Computed values

[PET-OMat-S (machine-learned potential)] Sc25Cd2N27 (space group Immm), close pair: defect pairing energy (negative when pairing is favourable) = 0.342 eV
[DFT-r2SCAN] wurtzite-stannite CdCu₂S₄Si, Ta_Cu, 1/8 substitution: substitution energy = 3.71 eV